DFT results

CaMgTaN₃ [C2] by PBE0 => computed bandgap energy 3.23 eV
NbP2 [C2/m] by LAK => computed bandgap energy 0.00 eV
Ta₅V₅Ru₂ [Pmma], superlattice period 2 + 2 by HSE06 => computed bandgap energy 0.00 eV
Nb₂IrPtSi₂ [Pmc2₁], superlattice period 1 + 1 by PBEsol => computed bandgap energy 0.00 eV
TaAs [I4₁md] by TASK => computed bandgap energy 0.00 eV
SnPbO₂ [P2₁/m], superlattice period 4 + 4 by rev-vdW-DF2 => computed bandgap energy 0.22 eV
CaMnSbH [P4/nmm] by SCAN+rVV10 (remark: not the ground state) => computed bandgap energy 0.00 eV
WSiO₄ [I4₁md] by rSCAN => computed bandgap energy 0.74 eV
Ru₂P₂SeS [Pc], superlattice period 2 + 2 by HSEsol => computed bandgap energy 1.11 eV
Ta₅VPdAu [Pm], superlattice period 2 + 2 by PBEsol+DMFT => computed bandgap energy 0.00 eV
Zr₆CN₂ [P3̄1m] by PBEsol => computed bandgap energy 0.00 eV
YGaCO [P6₃mc] by PBEsol => computed bandgap energy 1.64 eV
LaFePdSb₂ [P4/nmm] by PBEsol => computed bandgap energy 0.00 eV
C15 NbCr₂ by LDA => computed bandgap energy 0.00 eV
Ti4Cu3Ni3 [Cmme], 2 + 2 superlattice by PBEsol+DMFT => computed bandgap energy 0.00 eV
HfFeIrAl [F4̄3m] by HSE06 => computed bandgap energy 1.52 eV